DFT results

Crystal	Space group	System	Theory	Remark	Result
monoclinic In2Ga2AsP2Sb	P2	-1% equibiaxial strain in (100)	HSE	-	theoretical band gap 0.7 eV
Li4CuNBrCl	Imm2	-	r²SCAN	doubtful	conduction-band effective mass 0.43 m₀